Calculations on the (101)[010] symmetric tilt GB in C11b-structure WSi2 with r²SCAN yield a min. Si-Si interatomic distance, d_min of 2.25 Å, a nearest-neighbour Si–W spacing (minimum) of 2.55 Å and a min. W-W interatomic distance, d_min of 3.21 Å.